| Compound | Symmetry | Method | Result |
|---|---|---|---|
| titanium carbide Ti$_{3}$C | Immm | DFT-r2SCAN | E$_{form}$ -0.53 eV per atom |
| aluminum tantalum carbide AlTaC$_{2}$ | P3m1 | DFT-PBEsol | electronic density of states near the Fermi level (within about 0.4 eV) 0.174 states/eV per atom |